compound  case  theory  remark  IE from the bulk valence band edge (two-face mean) [eV]
a free-standing (001) film of 8 cation layers cut from rutile (P42/mnm) SnO2  bare  r²SCAN+rVV10  the same calculation in HSE06 missed its lab check; the k-mesh can miss a band edge  6.69